| compound | method | remark | reaction enthalpy at 298 K [kJ/mol] |
|---|---|---|---|
| RuF5 + TiCl4 → RuClF4 + TiCl3F (gas-phase ligand exchange) | CCSD(T)//ωB97X-D3(BJ) | not checked against measurements | -86.5 |